First-principles data

Compound; Case; Theory; Remark; Integrated IR absorption intensity per cell, polarised along the surface normal [km/mol]
α-cristobalite SiO2(101) slab bearing 4.9 single silanols (≡Si-OH) per square nanometer of surface; band of the symmetric C-H stretch of CH3 bonded to N (6 modes per cell) at the reacting site after the step Mg-O-H* + Hf(NMe2)4 → Mg-O-Hf(NMe2)3* + HNMe2 (earlier: MgCp2 binds at O-H and loses Cp as CpH, then H2O replaces the grafted group's Cp with OH, releasing CpH), 1.6 nm² per periodic cell; PBEsol; "not checked against measurements; the product may have lower forms"; 140